ordered LiIn0.5Ga0.5S2 (No. 82) by MACE-MPA-0 (machine-learned potential) -> bulk modulus B 41 GPa